1. Pt(100) on RuP2(101): r2SCAN+rVV10 minimum interfacial distance 2.25 Å, interface dipole Δ 0.715 eV
2. bilayer TaIrTe4: r2SCAN+rVV10 (remark: this method failed a lab check: work of separation) reversible work of separation per unit interface area 0.355 J m⁻²
3. rhombohedral MoS2(0001) on an InP(111)B substrate: r2SCAN+rVV10 with HSE06 band edges barrier height for holes going from MoS2 to InP -0.842 eV, barrier height for electrons going from InP to MoS2 -0.813 eV
4. Li3As(0001) on a Ga2AsP(100) [zincblende (110)] substrate: r2SCAN+rVV10 with HSE06 band edges barrier height for holes going from Li3As to Ga2AsP -0.0237 eV, barrier height for electrons going from Ga2AsP to Li3As -0.702 eV